First-principles data

Crystal	Symmetry	System	Method	Remark	Result
monoclinic InGaZnO4	P2/m	interstitial Be (Be_i) diffusion, with its cations ordered, path: the lowest for long-range travel along one line, charge +2	HSE06	a rival form or path lies close; not checked against measurements	ΔP_min, lowest principal value of the transition-state elastic dipole tensor less the orientational average of the ground-state one (P > 0 for expansion) -0.7 eV; ΔP_2 (ΔP_1 ≤ ΔP_2 ≤ ΔP_3), principal values of the saddle-point elastic dipole minus the orientation-averaged ground-state dipole, positive = expansive 6.3 eV; highest principal value of the activation elastic dipole tensor (saddle point minus orientation-averaged ground state, positive for expansion) 7.1 eV
B4 ZnO	-	vacancy on the Zn sublattice complexed with a F-on-O substitution, charge +1, spin 1, about Cs symmetry, nucleus: O with 3 Zn at 1.90 Å, 3.43 Å from the atom with the most spin	HSE06	-	site-projected net spin of p character (PAW sphere) 0.055 electrons
monoclinic HfO2	-	Cr in an interstitial position	DD-RSH-CAM	a lower state may be missing; this method missed its lab check on levels	PL FWHM (300 K, electron capture, initial charge +3) 0.83 eV
bcc Nb	-	H in an interstitial position, most stable configuration on the diffusion path	r2SCAN	the same calculation in PBEsol missed its lab check	lowest principal value of the force dipole tensor (positive when it dilates the crystal) 3.5 eV; intermediate eigenvalue of the elastic dipole tensor (positive for lattice expansion) 3.5 eV; largest principal value of the elastic dipole tensor (positive for lattice expansion) 3.6 eV
cyclo[CH(SiH3)CHCHCHCH] adsorbed on Si-terminated C49-TiSi2(021) (axes a < c < b)	-	-	rev-vdW-DF2	-	shortest bond between an Si atom of the adsorbate and an Si atom of the surface 2.62 Å; minimum adsorbate–surface Si–Ti distance 2.77 Å; minimum adsorbate–surface H–Ti distance 1.87 Å; minimum adsorbate–surface C–Si distance 1.94 Å; longest silicon-hydrogen bond length in the adsorbate 1.67 Å; r(Si–C) within the adsorbate 1.95 Å
reaction TiCl(g) → Ti(g) + Cl(g)	-	-	r2SCAN-D4//ωB97X-D3(BJ)	not checked against measurements; a ground state's spin is unsure	BDE at 0 K 5.15 eV
isolated K⁰–Re⁰ atom pair	-	lowest state identified, spin-unrestricted SCF	scalar-relativistic Hartree-Fock	unlike r2SCAN's	N↑ − N↓ at 0.9 Å separation 0.00; N↑ − N↓ at 1.5 Å separation 2; N↑ − N↓ at 1.6 Å separation 2; N↑ − N↓ at 1.8 Å separation 4; N↑ − N↓ at 2.4 Å separation 6; N↑ − N↓ at 2.6 Å separation 6
aqueous-phase complexation reaction WO2(OH)2(H2O)2 + C3H6O3 ⇌ WO(C3H4O3)(OH)2(H2O) + 2 H2O	-	ligand, in any protonation state: L-lactate	ωB97M-V/C-PCM//B3LYP-D4 with no outer waters	not checked against measurements, and ωB97M-V/SMD's mean absolute error on binding constants is 8.1 log units	log_10 K (25 °C) 4.8
rutile-type TiO2 with 2 substitutional Al on the Ti sublattice and 1 vacancy on the O sublattice per 16-formula-unit cell	-	film orientation: (101), in-plane lattice: clamped to SnO2, space group: P1, configuration: lowest in energy found, axes: ideal rutile cell	PBEsol on r2SCAN+rVV10 geometries	this method missed its lab check; the rutile cell can't hold a distortion that may lower it; for one orientation of the dopants	optical dielectric constant ε_opt (E ∥ a) 5.67; bb component of the electronic dielectric tensor 5.66; clamped-ion dielectric constant in the c direction 7.19
defect-free freestanding 1H-MoS2 monolayer with one He atom on it	-	saddle-point configuration for penetration	r2SCAN+rVV10	-	total m_spin 0.00 μ_B; size of the largest atomic moment that opposes the main one (in its PAW sphere) 0.60 μB; size of the largest atomic moment (in its PAW sphere) 0.60 μB
amorphous In-Ga-Zn oxide (In:Ga:Zn = 1:3:2)	-	Ga atom (bonded to 5 O; 3.83 Å from the defect) at interstitial H (charge -1; as H on metal; nearest metals Zn at 1.9 Å, In at 1.9 Å, Ga at 2.6 Å, In at 2.8 Å and Zn at 2.8 Å)	r2SCAN	such values missed their lab check; a learned potential made the glass; usually not the lowest form at this charge; includes a lasting rearrangement of the glass; the sign means little, as η is near 1	C_Q (e²qQ/h) of ⁷¹Ga 20.2 MHz; asymmetry parameter of the nuclear quadrupole interaction 0.94
bare Co(0001)	-	inhibitor layer of ethanol (bound by EtOH → C2H5O* + ½ H2), 1.47 nm² cell	optB88-vdW//r2SCAN+rVV10	r2SCAN+rVV10 missed its lab check on layers' densities and losses	reaction energy per additional molecule on increasing the coverage from 4.1 to 4.8 nm⁻² -0.66 eV; reaction energy per additional molecule on increasing the coverage from 4.8 to 5.4 nm⁻² -0.66 eV; reaction energy per additional molecule on increasing the coverage from 5.4 to 6.1 nm⁻² 0.15 eV
AlCl3 on amorphous Si3N4 (4.3 NH2 and 4.3 NH per nm²)	-	molecular adsorption, coverage 0.86 nm⁻²	r2SCAN+rVV10	one small patch, and a learned potential made the glass; the surface is metastable, as it has a lower form	shortest Al-N bond length between adsorbate and surface 1.91 Å; N-H(surf)···Cl hydrogen bond length (shortest, H···Cl) 2.43 Å; largest change in aluminum-chlorine bond length on adsorption 0.085 Å
ZrO2 on SiO2/Si(001)	-	O atom (bonded to 2 Si at 1.61 to 1.62 Å with an angle of 146°; 2.5 Å into the amorphous SiO2 from the Si/SiO2 interface at the channel's upper face) in a stack	r2SCAN ΔSCF on HSE06 geometries	atoms' shifts narrowly missed their lab check; one small model of the interface	ΔE_B(O 1s) relative to the average inside the amorphous SiO2 on the upper channel face -0.01 eV
gas-phase reaction Hf(MeCp)(NEt2)3 → Hf(MeCp)(NEt2)2 + NEt2	-	-	ωB97M-V//PBE0-D3(BJ)	not checked against measurements	ΔH_diss(298 K) of the bond 374.6 kJ/mol; ΔG (298 K, 1 bar) 306 kJ/mol; ΔG (500 K, 1 bar) 261 kJ/mol; ΔG (700 K, 1 bar) 217 kJ/mol
gas-phase electron-impact dissociative ionization e + AlH2I → AlHI⁺ + H + 2e	-	-	PBE0-D3(BJ)//ωB97X-D3(BJ)	not checked against measurements	thermodynamic threshold (T = 0 K) 10.50 eV
Mo(110) slab with a p(2×1) array of O adatoms in threefold-coordinated hollows (½ monolayer)	-	C atom (bonded to H and 2 C; one of 5 alike) of intact adsorbed PhSH, surface concentration Γ = 0.89 nm⁻²	RPBE ΔSCF on r2SCAN+rVV10 geometries	its lab check passed, but had no case like this	C 1s core-level binding energy (CLBE, Fermi-level reference, aligned to one measured peak) 284.38 eV
wurtzite Al0.67Sc0.33N alloyed with Be at 2.08% of the metal sites and O at 2.08% of the non-metal sites	-	relaxed lattice parameters and positions (zero stress), one Al31Sc16BeN47O SQS, no configurational averaging	HSE06	-	open-circuit longitudinal sound velocity along the c axis 8.81 km/s
diamond cubic Si	-	Ni in an interstitial position complexed with N at a substitutional site, charge +1, Cs symmetry, atom: the defect's N, with 3 Si and 1 Ni as neighbours	r2SCAN	the structure may be metastable in r2SCAN; further local modes may be missing	Einstein frequency along the stiffest axis (all other atoms fixed) 586 cm⁻¹; Einstein wavenumber along the intermediate principal axis (all other atoms fixed) 427 cm⁻¹; lowest principal Einstein frequency of the atom with the rest of the lattice held fixed 392 cm⁻¹
Hf in place of one Si atom 5.1 Å below the Si-terminated PtSi(011) surface	-	axes b < a < c	rev-vdW-DF2	this method missed its lab check on pure metals	ΔE_sub (Hf from Hf(s), Si to Si(s)) 0.17 eV
isolated Al adatom on cubic L1_2 Al3Li(110) with mixed Al/Li termination	-	lowest-energy displacement pattern found for the top atoms in the termination's own unit cell	r2SCAN	not checked against measurements; its lowest form is Al on Li's site plus Li adatom; this form of the face wouldn't be stable in equilibrium	ΔE_f^eff vs. stoichiometric bulk at 300 °C 0.49 eV
I⁻ formation from gaseous SnClI by electron-induced ion-pair dissociation, leaving SnCl⁺	-	-	CCSD(T)//ωB97X-D3(BJ)	not checked against measurements	thermodynamic threshold (T = 0 K) 6.87 eV
dissociative electron attachment to gas-phase SiHBr2I yielding I⁻ and SiHBr2	-	-	CCSD(T)//ωB97X-D3(BJ)	not checked against measurements	thermodynamic threshold (T = 0 K) 0.08 eV
the gas-phase dissociation SiCl(NMe2) → SiCl + NMe2	-	-	ωB97M-V//ωB97X-D3(BJ)	not checked against measurements	BDE at 0 K 4.08 eV